hexagonal Ti₃MoN₄ (space group No. 187) | PBEsol | lowest zone-center optical phonon frequency (negative if imaginary): 231.6 cm^-1 | ρph(300 K) in the ab plane: 41.30 micro-ohm cm | c-axis ρe-ph at 300 K: 41.44 micro-ohm cm | dimensionless electron–phonon coupling λel-ph: 0.451 | electronic mean free path at T = 300 K: 3.757 nm
TiNbNi2Zn2 (space group P-3m1) | PET-OMat-S (machine-learned potential) | volume: 13.8 Å^3/atom